Ti5 cluster adsorbed on clean GaN(10-10), unreacted with the surface by rev-vdW-DF2 (remark: the same calculation in r2SCAN+rVV10 missed its lab check; rests on an intact structure that is metastable against reacting with the surface; the flat form isn't level) => energy of the heaped or upright form less the flat-lying form 0.27 eV